Simulation summary

Diffusion of interstitial He in Ti₂N (P4₂/mnm, no. 136) was studied in r²SCAN+rVV10 on rescaled r²SCAN geometries (remark: not checked against measurements; in at least one functional the barrier is too small to resolve), where its migration barrier for 3D diffusion without ZPE correction equals 0.52 eV and its energy barrier to diffusion in 3D with zero-point vibrational energy from r2SCAN equals 0.56 eV.